r²SCAN predicts that Sr2HgMoO6 (space group P21/c, monoclinic) has a volume of 14.2 Å³ per atom.